{"formula": "OH-terminated α-cristobalite SiO2(101) with 4.9 OH nm⁻² as single silanols", "case": "reaction O-H* + SnMe(NMe2)3 → O-SnMe(NMe2)2* + HNMe2 (first ligand exchange), 1.63 nm² supercell", "xc": "r²SCAN+rVV10", "ZPVE correction to ΔE‡ referenced to the adsorbed reactants [eV]": -0.04, "change in zero-point energy from the separated reactants to the transition state [eV]": -0.01, "zero-point energy correction to the adsorption energy before reaction [eV]": 0.03, "zero-point energy correction to the reaction energy (separated reactants to separated products) [eV]": 0.03}